Simulation summary

When substitutional Al on one Si site 3.1 Å below the Si-terminated C54-TiSi$_2$(111) surface (axis convention a < b < c) is calculated with rev-vdW-DF2 (remark: the clean surface is partly reconstructed), the Al height above the topmost atoms of the clean surface is -3.09 Å, the deviation of the aluminum atom from the regular lattice position is 0.03 Å, the distance from the aluminum atom to its nearest silicon neighbor is 2.56 Å, the distance from the aluminum atom to its nearest titanium neighbor is 2.63 Å, the Al Bader charge is 0.89 e and the maximum host-atom displacement is 0.11 Å.